First-principles data

Ca$_{3}$Au$_{4}$Ge$_{2}$ (C2/m, No. 12), neutral missing Au atom (9-fold site), pure-element reservoirs, 36-atom supercell | GGA-PBEsol | defect formation enthalpy ΔH$_{f}$: 1.46 eV
Cr3Se4 (P-1), neutral Se-on-Cr antisite (site 2 of 2), 28-atom cell, Cr-rich | AM05 (remark: doubtful: it includes the strain energy of another functional's geometry) | defect formation enthalpy ΔH$_{f}$: 3.11 eV
AgS$_{2}$ (Cc, No. 9), neutral missing S atom (site 4 of 4), S-rich case, periodic cell with 36 atoms | r2SCAN+D4 | defect formation enthalpy ΔH$_{f}$: 0.66 eV
HgZn$_{5}$S$_{3}$Se$_{3}$ (Pmm2, No. 25), neutral missing Se atom (site 1 of 3), pure-element reservoirs, 24-atom supercell | r²SCAN | defect formation enthalpy ΔH$_{f}$: 1.82 eV